We ran r2SCAN+rVV10 on triclinic KCdGeAs₂ (space group P-1, triclinic) and found that its bulk modulus B0 is 29 GPa.
We ran DFT (r2SCAN) on the cubic MgAg₂Zn(110) surface (space group Fm-3m, cubic) (remark: on (110), O next to Mg and Zn, H to Ag and Mg) and found that its E_ads(dissociated H₂O, adjacent fragments, r2SCAN) is -0.85 eV.
When the hexagonal GdGa₃(10-10) surface (space group P6₃/mmc, hexagonal) is calculated with DFT (r2SCAN), the surface formation energy is 1.0 J m-2.
When SrGe4O9 (space group P321) is calculated with HSEsol, the calculated smallest valence-to-conduction band separation at the same k-point is 5.36 eV, the theoretical density is 4.98 g/cc and the energy relative to competing phases is 3 meV atom⁻¹.
We ran DFT (r2SCAN) on tetragonal Hf₃P (space group P4₂/n, tetragonal) (ISPIN = 1) and found that its theoretical density is 12.47 g/cc, its cohesive energy per atom is 6.48 eV per atom and its D(EF) is 0.537 per eV per atom.
When monoclinic Gd₂Si₄CN₆ (space group P2₁/c, monoclinic) is calculated with DFT (r2SCAN), the ΔEf is -1.4 eV per atom.
We ran DFT (r2SCAN) on Ca4Ti4O11 (space group Pm) and found that its atomic volume is 12 Å3/atom.
When the cubic Co₂AlSi(111) surface (space group Fm-3m, cubic) is calculated with DFT (r2SCAN), the surface formation energy is 2.3 J m-2.